ordered Mg0.2Cd0.2Hg0.6S [R3m] | rSCAN | computed lowest direct bandgap: 0.529 eV
tetragonal BiOCl [P4/nmm] | SCAN+rVV10 | computed lowest direct bandgap: 3.326 eV; vs experimental value: smallest direct gap 3.5 eV (298 K, optical absorption)
Br3Pb [C2/m], +3.38% shear strain between [100] and [010] | DSH+SOC | computed lowest direct bandgap: 3.284 eV
CaBi2HfO6 [R3], -1.2% biaxial strain in the (0001) plane | GW (G0W0 from r2SCAN) | computed lowest direct bandgap: 4.547 eV
BePbTe3Zn [Cc], on the lattice of BeZnCdTe3 | DD-RSH-CAM+SOC | computed lowest direct bandgap: 1.409 eV
half-Heusler GeHfPt, at 5 GPa | LDA (VWN) | computed lowest direct bandgap: 1.375 eV
F6Na2Te [P-31m] | DFT-r2SCAN | computed lowest direct bandgap: 4.520 eV
Mg2Sn2Se3Te [Cm], on the lattice of Mg2Pb2Se3Te | DFT-HSE06 | computed lowest direct bandgap: 1.162 eV